DFT results

PbCdSe2 (R3m)
functional: revPBE
enthalpy of formation: -0.49 eV per atom

rhombohedral AlAsGaSb (R3m, #160)
functional: DFT-PBEsol
enthalpy of formation: -0.23 eV per atom